First-principles data

cristobalite-like GeSe2 in I-42d, interstitial W by r2SCAN+rVV10 → Bader charge of the W atom (defect charge +3) 1.32 e, Bader charge of the W atom (defect charge +2) 1.21 e, Bader charge of the W atom (defect charge +1) 1.14 e, Bader charge of the W atom (defect charge 0) 1.08 e, Bader charge of the W atom (defect charge -1) 0.96 e, Bader charge of the W atom (defect charge -2) 1.12 e
ZrO₂ (polar orthorhombic Pca2₁) doped with Sr on 6.25% of the cation sublattice and charge-balanced by vacancies on 3.12% of O sites, (001) layer, +2% biaxial strain, one quasi-random Zr₃₀Sr₂O₆₂ structure, lowest polarization-inversion path found with no constraint on the path, 32 formula units by r2SCAN+rVV10 → volume per cation site (at the transition state) 35.31 Å³, calculated band gap (at the transition state) 4.03 eV
bare hexagonal La2O3(0001), reaction LaCl3(py)* + 3 H* (on O) → La vacancy holding 3 H + LaCl3(py)(g) (py = pyridine) at a top La atom (originally bonded to 6 O), 1.20 nm² cell by HSE06-D3(BJ)//r2SCAN+rVV10 (remark: not checked against measurements; a state may be metastable) → desorption energy of the etch product 5.05 eV
ferroelectric Pca2_1 Hf₀.₅Zr₀.₅O₂(001) film sandwiched between Ti-terminated TiN(111) electrodes under short-circuit conditions, 8 cation planes thick, ordered alloy, rock-salt TiN strained to the film, abrupt single-domain model, polarization relative to cubic fluorite, Ru in place of the metal of the electrode's first plane at the top interface, polarized away from the top interface by PBEsol on r2SCAN+rVV10 geometries (remark: not checked against measurements; the film became distorted at an interface; the reference film became distorted at an interface) → shift of the top interface's electron barrier from the unmodified interface's 0.36 eV